crystal; case; method; remark; free-surface minus interface segregation energy per solute atom (Rice-Wang, negative = embrittling), with the solute on the TiSi2 fracture surface [eV]; areal change in work of separation caused by the solute (negative if embrittling), solute on the TiSi2 fracture surface [J/m2]
Al substituting for Si at the coincidence interface of C54 TiSi2(001) with two sheets of graphene; one solute atom per 0.59 nm², matched at 1:4 surface cells, rotated by 0.1°, graphene strained by -2.8% and -3.4%, with a the shortest axis and c the longest; r²SCAN+rVV10; "the same calculation in r2SCAN missed its lab check; an idealized interface, with no sites tried inside the graphene; the fracture surfaces are metastable"; 0.07; 0.02